Computed values

Crystal	Symmetry	Functional	Result
orthorhombic hafnium niobium antimonide (HfNbSb)	Pmmn, no. 59	r2SCAN meta-GGA	average Bader volume of Hf 16.8 Å3; average Bader volume of Nb 17.4 Å3; average Bader volume of Sb 27.4 Å3
orthorhombic zirconium zinc carbide (Zr2ZnC)	Cmcm, no. 63	r2SCAN meta-GGA	Zr–C nearest-neighbor distance 2.27 Å; Zn–Zn nearest-neighbor distance 2.68 Å